First-principles data

DFT-PBE gives ordered LaAl0.5Ga0.5O3 in R-3, No. 148 an excess enthalpy over a mechanical mixture of R-3c LaGaO3 and R-3c LaAlO3 of 4.085 meV atom⁻¹.